When V4Zn5 (space group #139) is calculated with DFT (PBE), the formation energy is -0.1 eV/atom.
We ran r2SCAN meta-GGA on LiO4VZn (space group #63) and found that its formation energy is -2.2 eV/atom.
When CaCdSe2 (space group #166) is calculated with r2SCANh, the formation energy is -1.5 eV/atom.
We ran r2SCAN meta-GGA on AlF6Tl3 (space group #139) and found that its formation energy is -2.7 eV/atom.
When BNi2Zn (space group #11) is calculated with r2SCAN meta-GGA, the formation energy is -0.3 eV/atom.
When F3LiPb (space group #63) is calculated with r2SCAN+rVV10, the formation energy is -2.8 eV/atom.
We ran r2SCAN+rVV10 on RaCd2As2 (space group P-3m1) and found that its formation energy is -0.7 eV/atom.
We ran r2SCAN meta-GGA on Ca3Ge4Pt4 (space group #217) (without spin polarization) and found that its formation energy is -0.8 eV/atom.
When PdMoO4 (space group C2/c) is calculated with r2SCAN meta-GGA, the formation energy is -1.5 eV/atom.
When MnO4Te (space group #109) is calculated with PBE+U, the formation energy is -1.6 eV/atom.
When AlAsCa2FeO3 (space group #129) is calculated with r2SCAN meta-GGA, the formation energy is -2.5 eV/atom.
When CoGeLa2O6 (space group #14) is calculated with r2SCAN meta-GGA, the formation energy is -2.7 eV/atom.